DFT results

We ran r2SCAN ΔSCF on r2SCAN+rVV10 geometries on a surface Zr atom (bonded to 6 O, and to F of the adsorbate; 1.4 Å below the adsorbate-free surface's top heavy atom; one of 2 alike) beside intact adsorbed SiF4 on clean m-ZrO<sub>2</sub>(-111) (adsorbed at an areal density of 0.75/nm²) (remark: its lab check passed, but had no case like this; at best metastable, as a reacted form is lower; less sure for a transition metal in a compound) and found that its binding energy offset of the zirconium 3d5/2 photoemission peak from the substrate's own peak is 0.18 eV, its Zr 3d5/2 core-level shift excluding final-state screening, relative to the same line of the substrate is 0.08 eV and its Zr 3d5/2 final-state shift vs. the substrate line is 0.10 eV.